interstitial H at the coincidence interface of NiAl(110) with bcc Ta(110), one solute atom per 0.70 nm², matched at 2:3 surface cells, rotated by 0°, Ta strained by 0.1% and 0.1% by RPBE (remark: not checked against measurements; an idealized interface, with no sites tried inside the Ta) -> segregation energy from an interstitial site in bulk NiAl (negative if bound) (most stable site) -0.99 eV
interstitial N at the NiAl(110)/Si-terminated 3C-SiC(111) interface, one solute atom per 1.16 nm², matched at 10:14 surface cells, rotated by 10.9°, SiC strained by 1.4% and -0.6% by DFT-PBEsol (remark: not checked against measurements; an idealized interface, with no sites tried inside the SiC) -> segregation energy from an interstitial site in bulk NiAl (negative if bound) (most stable site) -2.53 eV
oxygen atom in an interstitial hole at the Σ5 (310)[001] symmetric tilt coincidence-site-lattice boundary in CsCl-structure NiAl, most stable interstitial site, one solute atom per 0.78 nm² by DFT-r2SCAN (remark: not checked against measurements) -> segregation energy from an interstitial site in bulk NiAl (negative if bound) -2.10 eV
NiAl(110) / SiO₂(0001) α-quartz (O-terminated) coincidence interface containing interstitial F, one solute atom per 1.74 nm², matched at 15:8 surface cells, rotated by 30°, SiO2 strained by 2.9% and 0.8% by DFT-PBEsol (remark: not checked against measurements; an idealized interface, with no sites tried inside the SiO2; the partner has distorted) -> segregation energy from an interstitial site in bulk NiAl (negative if bound) (most stable site) -3.86 eV